DFT (PBEsol) gives TiO2 (C2/m, No. 12) a magnetization M of 0.00 μ_B/atom.
DFT (r2SCAN) gives CaIr2Si (Cmcm, No. 63) a magnetization M of 0.00 μ_B/atom.
r2SCAN+rVV10 predicts that Na2BaO2 (P-3m1, No. 164) has a magnetization M of 0.00 μ_B/atom.
r2SCAN+rVV10 predicts that Sr4Ga2O6Te (I4/mmm, No. 139) has a magnetization M of 0.00 μ_B/atom.
r2SCAN+rVV10 gives ordered NaMg2In0.8Ga0.2Te4 (P2_1, No. 4) a magnetization M of 0.00 μ_B/atom.
DFT (r2SCAN) gives LiCa6LaTi8O24 (Pm, No. 6) a magnetization M of 0.00 μ_B/atom.
DFT (r2SCAN) predicts that Mn2SnN3 (Cmc21) has a magnetization M of 0.00 μ_B/atom.
r2SCAN+rVV10 predicts that TlY(C2O4)2·4H2O (I4_1/a, No. 88) has a magnetization M of 0.00 μ_B/atom.
hybrid DFT (HSE06) gives Cu3ZnInSnO6 (P6_322, No. 182) a magnetization M of 0.00 μ_B/atom.
r2SCAN+rVV10 gives BaHgTe2 (Pa-3, No. 205) a magnetization M of 0.00 μ_B/atom.
DFT (r2SCAN) gives NbIrZn2 (F-43m, No. 216) a magnetization M of 0.00 μ_B/atom.
DFT (r2SCAN) gives TiTc (Pm-3m) a magnetization M of 0.00 μ_B/atom.